Calculated properties

compound, case, method, remark, O K-edge absorption onset at a cross section of 0.25 Mb [eV], O K-edge XAS centroid (528–548 eV) [eV], oxygen K-edge absorption peak energy (1st of 4 peaks) [eV], "E_peak (O K-edge XAS, 2nd of 4 peaks) [eV]", O K-edge XANES peak position (peak 3 of 4) [eV], location of the 4th of 4 maxima in the O K-edge absorption cross-section [eV]
"amorphous mixed oxide of indium, gallium and zinc in the atomic proportions 1:4:1", "O atom (neighbours Ga at 1.83 Å (which has 4 O), Ga at 1.89 Å (4 O), In at 2.20 Å (5 O)), defect-free quenched configuration #3, spectral broadening 1 eV, measured ZnO peak used as the energy calibration standard", LAK with a full core hole on r2SCAN geometries, such values missed their lab check; a learned potential made the glass, 532.46, 538.43, 533.8, 536.3, 539.3, 545.5